Computed values

1. As1 In3 P1 Sb1 in Pm, under uniaxial strain of -2.4% in the [100] direction: SOGGA (remark: doubtful) extinction coefficient at 589 nm 1.515
2. trirutile Ta2VO6: PBEsol (remark: not the ground state; doubtful: two programs disagree under PBEsol) extinction coefficient at 589 nm 0.666, extinction coefficient at 193 nm 1.454
3. Hf2MoS6 in R-3, at 2 GPa: r²SCAN+D3(BJ) (remark: doubtful) extinction coefficient at 589 nm 1.237
4. Ba1 Cu2 Ge1 S4 in I-42m: PBEsol (remark: doubtful: two programs disagree under PBEsol) extinction coefficient at 589 nm 0.893, refractive index at 193 nm 2.387
5. Cd1 Hg1 Si2 Te8 Tl4 in P-42m: PBEsol (remark: doubtful) extinction coefficient at 589 nm 1.355
6. Cd4 S5 Zn1 in I-4m2, biaxial ε∥ = -1.6%, (001) plane: HSE06 (remark: doubtful) extinction coefficient at 589 nm 0.002
7. Co2 Fe1 Ga3 in P4/mmm: PBEsol (remark: doubtful) extinction coefficient at 589 nm 2.974, refractive index at 193 nm 2.672
8. CrMo3C2N2 in P-6m2: PBEsol (remark: doubtful: two programs disagree under PBEsol) extinction coefficient at 589 nm 3.503, extinction coefficient at 193 nm 2.233